Calculated properties

* bare Mo(110), tricarbonyl(trimethylenemethane)ruthenium adsorbed on a full inhibitor layer of ethanol (bound by EtOH → C2H5O* + ½ H2; 5.9 per nm²), less one molecule per cell,, 1.54 nm² cell, gas at 10 Pa: transition-state theory on rev-vdW-DF2//r2SCAN+rVV10 (remark: not checked against measurements; it binds more strongly between the inhibitors; the reference layer relaxed to a lower form; with estimated vibrations) lg θ<sub>eq</sub> for molecular adsorption at 250 °C, with no reactions considered -12.6
* W(110) (clean surface), reaction Mo(NtBu)2(NMe2)2 → Mo(NtBu)2(NMe2)* + NMe2* (Mo(NtBu)2(NMe2)2 = bis(tert-butylimido)bis(dimethylamido)molybdenum) at a full inhibitor layer of aniline (bound by aniline → C6H6N* + ½ H2; 2.7 per nm²), less one molecule per cell,, supercell area of 1.48 nm²: rev-vdW-DF2//r2SCAN+rVV10 (remark: not checked against measurements; an unconfirmed saddle) transition-state energy relative to the separated reactants 0.13 eV, E<sub>a</sub> from the adsorbed state 1.17 eV, transition-state energy difference between the inhibited and uninhibited surfaces (inhibited − uninhibited, each at its best site) 4.88 eV
* OH-terminated amorphous SiO<sub>2</sub> (4.1 OH nm⁻²), reaction O-H* + Ru(EtCp)2 → O-Ru(EtCp)* + EtCpH (Ru(EtCp)2 = bis(ethylcyclopentadienyl)ruthenium) at a full inhibitor layer of (dimethylamino)dimethyl(3,3,3-trifluoropropyl)silane (bound by SiMe2(C2H4CF3)(NMe2) + H* → SiC5H10F3* + C2H7N; 2.1 per nm²), supercell area of 1.45 nm²: r2SCAN+rVV10 (remark: an unconfirmed saddle; one patch of a glass that a learned potential made; the slab has a lower form) d(H–C) of the reacting pair at the TS 1.37 Å, d(Ru–O) of the reacting pair at the TS 2.24 Å, d(O–H) of the reacting pair at the TS 1.22 Å, shortest of 5 reacting Ru–C distances in the TS geometry 2.15 Å, reacting ruthenium–carbon distance at the transition state, longest of 5 3.03 Å
* amorphous HfO2 with 6.7 OH per nm², reaction C8H11O3Si* + H* → C8H12O3Si at a full inhibitor layer of trimethoxy(phenyl)silane (bound by SiPh(OMe)3 + H* → SiC8H11O2* + CH4O; 2.5 per nm²), 1.19 nm² cell: transition-state theory on r2SCAN+rVV10 (remark: this method missed its lab check on layers' densities and losses; one patch of a glass that a learned potential made; with estimated vibrations) Arrhenius desorption energy E<sub>des</sub> of the gaseous product, T = 250 °C 1.31 eV, log10 of the pre-exponential of the product desorption step in s⁻¹ at 250 °C 20.3, 250 °C desorption rate constant of the gaseous product, as log10(k/s⁻¹) 7.7
* Cu(111) (clean surface), reaction C4H7O2* + H2 → nPrCOOH + H* at a full inhibitor layer of butanoic acid (bound by nPrCOOH → C4H7O2* + ½ H2; 6.1 per nm²), supercell area of 1.48 nm²: optB88-vdW//r2SCAN+rVV10 (remark: r2SCAN+rVV10 missed its lab check on layers' densities and losses) E<sub>a</sub> from the adsorbed state 0.66 eV, transition-state energy relative to the separated reactants 0.67 eV, energy change of reaction from isolated reactants to adsorbed products -0.03 eV, overall reaction energy, separated reactants to separated products 0.50 eV, desorption energy of the gaseous by-product 0.53 eV
* TiN (100), bare, reaction Ru(tmm)(CO)3 → Ru(tmm)(CO)2* + CO* (Ru(tmm)(CO)3 = tricarbonyl(trimethylenemethane)ruthenium) at a full inhibitor layer of diethyl sulfide (bound by Et2S → C2H5S* + C2H5*; 2.2 per nm²), supercell area of 1.78 nm²: r2SCAN+rVV10 (remark: not checked against measurements; a higher saddle may lie on the way; an unconfirmed saddle; other bonds change too) transition-state energy relative to the separated reactants 1.22 eV, E<sub>a</sub> from the adsorbed state 2.13 eV, transition-state energy difference between the inhibited and uninhibited surfaces (inhibited − uninhibited, each at its best site) 1.99 eV
* amorphous Al2O3 with 7.2 F per nm², reaction Hf(MeCp)2Me(OMe) → Hf(MeCp)2(OMe)* + Me* (Hf(MeCp)2Me(OMe) = methoxo(methyl)bis(methylcyclopentadienyl)hafnium), 2.22 nm² cell: optB88-vdW//r2SCAN+rVV10 (remark: not checked against measurements; a structure isn't fully relaxed; one patch of a glass that a learned potential made; the slab has a lower form) energy change of reaction from isolated reactants to adsorbed products -1.56 eV
* β-Si<sub>3</sub>N<sub>4</sub>(0001) with 6.0 Si-H/nm² and 6.0 NH/nm², reaction N-H* + HfCp(NMe2)3 → N-Hf(C5H5)(NMe2)2* + HNMe2 (HfCp(NMe2)3 = (cyclopentadienyl)tris(dimethylamido)hafnium), 1.50 nm² supercell, gas pressure 10 Pa: transition-state theory on r2SCAN+rVV10 (remark: this method missed its lab check on sticking probabilities) Arrhenius E<sub>a</sub> of the reaction from the adsorbed state at 250 °C 1.62 eV, log10 of the prefactor of the reaction from the adsorbed state in s⁻¹ at 250 °C 9.3, log10 of the rate constant from the adsorbed state in s⁻¹ at 250 °C -6.3, lg(k<sub>rev</sub>/s⁻¹), T = 250 °C 9.6, log10 of the reaction probability per surface collision at 250 °C -18.5
* Ru(0001) (clean surface), reaction Hf(NMe2)4 → Hf(NMe2)3* + NMe2* (Hf(NMe2)4 = tetrakis(dimethylamido)hafnium) at a full inhibitor layer of phenol (bound by phenol → C6H5O* + ½ H2; 2.5 per nm²), less one molecule per cell,, 1.57 nm² supercell, gas pressure 10 Pa: transition-state theory on r2SCAN+rVV10 (remark: not checked against measurements; the inhibitors move aside, over an unknown barrier; with estimated vibrations) log10(r<sub>net</sub> / s⁻¹) per site at 150 °C, competing reactions neglected -1.0, log10(r<sub>net</sub> / s⁻¹) per site at 250 °C, competing reactions neglected -2.1, log10(r<sub>net</sub> / s⁻¹) per site at 350 °C, competing reactions neglected -2.8
* Cu<sub>2</sub>O(100) with 5.6 bridging OH/nm² (model of native copper oxide), reaction O-H* + HfCl4 → O-HfCl3* + HCl at a full inhibitor layer of bis(dimethylamino)dimethylsilane (bound by SiMe2(NMe2)2 + H* → SiC4H12N* + C2H7N; 1.4 per nm²), less one molecule per cell,, 1.43 nm² supercell, gas pressure 10 Pa: transition-state theory on HSE06-D3(BJ)//r2SCAN+rVV10 (remark: not checked against measurements; from a constrained structure, not a true saddle; the true top may be higher; with estimated vibrations) Arrhenius E<sub>a</sub> of the reaction from the adsorbed state at 250 °C 0.73 eV, log10 of the rate constant from the adsorbed state in s⁻¹ at 250 °C 6.1
* bare cubic TaN(100), distorted, reaction Hf(OiPr)4 → C12H27HfO4* + H* (by C-H scission, on the surface's metal atoms; Hf(OiPr)4 = tetraisopropoxohafnium), 1.54 nm² cell: optB88-vdW//r2SCAN+rVV10 (remark: not checked against measurements; a structure isn't fully relaxed; its electronic state is in doubt; the ideal slab's distortion is peculiar to this cell) energy change of reaction from isolated reactants to adsorbed products -5.03 eV
* a-MoO<sub>3</sub> with 4.1 OH/nm² (Mo native oxide model), tricarbonyl(trimethylenemethane)ruthenium adsorbed on a full inhibitor layer of bis(dimethylamino)dimethylsilane (bound by SiMe2(NMe2)2 + H* → SiC4H12N* + C2H7N; 2.0 per nm²), supercell area of 1.46 nm²: r2SCAN+rVV10 (remark: not checked against measurements; one patch of a glass that a learned potential made) E<sub>ads</sub> of the molecule (negative = bound) -0.56 eV